Computed values

crystal  symmetry  case  functional  remark  result
tetragonal BaRhSi  #129  -  r2SCAN meta-GGA  -  density 5.27 g/cm^3; atomization energy per atom 4.90 eV/atom; DOS at E<sub>F</sub> 0.434 per eV per atom
monoclinic ordered Hf<sub>0.5</sub>Zr<sub>0.5</sub>O<sub>2</sub>  #12  -  r2SCAN meta-GGA  -  rigidity modulus 52 GPa; E 141 GPa
cubic Pd<sub>6</sub>InBBi  #216  -  DFT (PBEsol)  -  calculated band-gap energy 0.00 eV
MgAl2SiN4  P21  (101) surface  r2SCAN meta-GGA  on (101), C next to Al, H to N  adsorption energy ΔE<sub>ads</sub> of CH<sub>4</sub> dissociated into neighboring fragments, calculated with r2SCAN -1.58 eV